Computed values

Task: estimate the r²SCAN+rVV10 result for wurtzite GaN:Zr with 18.8% cation-site substitution and 6.25% of cation sites vacant for charge compensation (stress-free, one quasi-random Ga36Zr9N48 cell).
Answer: CN_eff(Ga) 4.0, average bond distance of Ga to its bonded neighbors 1.949 Å, CN_eff(Zr) 4.0, average bond distance of Zr to its bonded neighbors 2.081 Å, CN_eff(N) 3.7 and average bond distance of N to its bonded neighbors 1.968 Å

Task: estimate the ωB97M-V//r²SCAN+rVV10 result for the reaction Hf* + 4 F* + 4 SiI4(g) → Hf vacancy + HfI4(g) + 4 SiFI3(g) at a top Hf atom (originally bonded to 6 F) on amorphous-state HfF4 (1.39 nm² cell) (remark: r2SCAN+rVV10 missed its lab check on which materials etch; one site of one small amorphous model).
Answer: overall reaction energy per removed atom 2.12 eV

Q: What does PBEsol + Boltzmann transport give for RhAl(110) surface, CsCl prototype, beneath a thin TaN film quenched from the melt (layer of 44 atoms per nm², mean of 2 samples, 100 Å² surface cell) (remark: the same calculation in r2SCAN missed its lab check on pure metals; a learned potential made the layer; a wider cell would probably scatter more)?
A: The surface diffuseness 1 − p (0 = fully specular) is 0.562, the surface-scattering contribution to the resistivity–thickness product per surface, thick-film limit, averaged over current directions is 15.57 μΩ cm nm, the dρ/d(1/t) per surface in the thick-film limit, J ∥ [001] is 18.87 μΩ cm nm and the dρ/d(1/t) per surface in the thick-film limit, J ∥ [1-10] is 12.24 μΩ cm nm.

Q: What does CCSD(T)//ωB97X-D3(BJ) give for the gas-phase dissociation V(O)Me2 → V(O)Me + CH3 (remark: not checked against measurements; some of this molecule's thresholds have a large triples correction)?
A: The ΔE_diss(0 K) is 2.68 eV.

Q: What does transition-state theory on HSE06-D3(BJ)//r²SCAN+rVV10 with a ωB97M-V cluster correction give for the reaction Si-H* + MoO2Cl2 → Si-MoO2Cl* + HCl (ligand exchange on a hydrogen-ended surface) on dimerized Si0.5Ge0.5(100)-2×1 with one H adsorbed at each end of every dimer (1.22 nm² cell) (remark: not checked against measurements; one random arrangement of the alloy)?
A: The log rate (base 10, s⁻¹ per free site) with the gas at 1 Torr as the initial state, at 100 °C is -10.1, the log rate (base 10, s⁻¹ per free site) with the gas at 1 Torr as the initial state, at 200 °C is -7.7, the log rate (base 10, s⁻¹ per free site) with the gas at 1 Torr as the initial state, at 300 °C is -6.1, the log rate (base 10, s⁻¹ per free site) with the gas at 1 Torr as the initial state, at 400 °C is -5.0, the lg(k/s⁻¹), adsorbed state → TS, at 100 °C is -5.9 and the lg(k/s⁻¹), adsorbed state → TS, at 200 °C is -1.9.

Q: What does ωB97M-V//ωB97X-D3(BJ) give for the gas-phase protolysis Rh(C2H4)2Cp + HCl → Rh(C2H4)2Cl + CpH (remark: this method missed its lab check on activation energies; a lower saddle may exist)?
A: The singlet TS enthalpy relative to isolated reactants (T = 298 K) is 101.8 kJ mol⁻¹.

Q: What does transition-state theory on r²SCAN+rVV10 give for the etch step CH2F2(g) → CH2F (on 1 O) + F (on 2 Zn) (CH2F2 breaking its C-F bond) on bare amorphous InGaZnO4 (1.16 nm² cell) (remark: not checked against measurements; one patch of a glass that a learned potential made)?
A: The log10 of the rate of passage through the TS in s⁻¹ per free site from the gas-phase reactant at 1 Torr and 250 °C is -4.2, the log10 of the rate of passage through the TS in s⁻¹ per free site from the gas-phase reactant at 1 Torr and 600 °C is -1.6, the log₁₀[k(25 °C)/s⁻¹] for reaction from the adsorbed complex is -11.5, the log₁₀[k(250 °C)/s⁻¹] for reaction from the adsorbed complex is -1.1 and the log₁₀[k(600 °C)/s⁻¹] for reaction from the adsorbed complex is 4.4.

Q: What does HSE06 on r²SCAN geometries give for the intrinsic stacking fault (ISF) on (111) in ZnTe (space group F-43m)?
A: The fault energy per unit area is 17.9 mJ/m².